Simulation summary

CaMo$_2$O$_{11}$Se$_2$ [P$\bar{1}$]; r2SCAN + spin-orbit coupling; band gap E$_g$ including spin-orbit coupling (r2SCAN) 2.75 eV